Computed values

* Al(CH3)3(a) → Al(CH3)2(a) + CH3(a), CoAl(110), Al/Co termination: r2SCAN+rVV10//rev-vdW-DF2 (remark: this method puts whole depositions too far uphill; the slab's lower magnetic state isn't used) reaction energy (each species adsorbed separately) -0.49 eV